Simulation summary

HSE06 hybrid DFT gives the (110) surface of SnGe2Se2Te in Cmc21 (17.1 Å film) an ionization potential of 4.64 eV. r2SCAN meta-GGA gives Ba2InO3Br(100) surface in P4/nmm (6.4 Å film) an ionization potential of 4.75 eV. HSE06 hybrid DFT predicts that Pb4SnS2Se3(010) surface in Cm (4.2 Å film) has an ionization potential of 5.01 eV. HSEsol gives a freestanding sheet of InSbS in C2/m (4 layers) an ionization potential of 5.44 eV. MVS predicts that AlB2P2As(100) surface in I-4m2 (3.4 Å film) has an ionization potential of 5.30 eV. DFT-LDA predicts that the (010) surface of BaSr4O5 in C2/m (5.5 Å film) has an ionization potential of 2.33 eV. HISS+SOC predicts that InAlPSb(010) surface in Cc (12.7 Å film) has an ionization potential of 5.55 eV. DFT-LDA predicts that B5N4P(100) surface in I-4 (9.0 Å film) has an ionization potential of 5.47 eV. In experiments on GaSe (phase not stated), the ionisation energy is 5.4 eV. rev-vdW-DF2 predicts that a sheet of delta-GaSe in P63mc (1 layer) has an ionization potential of 6.03 eV. HSE06 hybrid DFT gives PbO2(001) surface in Pnma (8.5 Å film) (remark: doubtful: the cells may differ in a second way, such as a distortion that only some of them made, so their differences needn't come from the stated change) an ionization potential of 9.00 eV. HISS predicts that the (100) surface of Mg3MoN4 in C2/m (9.0 Å film) has an ionization potential of 5.87 eV. DFT (PBEsol) gives RbSnInCl6(11-20) surface in P312 (7.0 Å film) an ionization potential of 6.78 eV.